* orthorhombic ZnSiN2, (001) plane strained biaxially by -0.5%: r2SCAN+D3(BJ) energy relative to the unstrained cell 0.784 meV/atom, mean in-plane stress, positive in tension -2.491 GPa
* monoclinic strontium thorium lithium selenide Sr2ThLi2Se5 (space group C2/m): PBEsol lowest optical phonon at the zone centre (negative if imaginary) 56.97 cm⁻¹, mean electronic relative permittivity 6.307, long-wavelength refractive index (mean over directions) 2.511
* Hf3ZrPd6Ag2 (space group I4mm): HSEsol volume 17 Å³/atom
* VW2 (space group I4/mmm): HISS volume 15 Å³/atom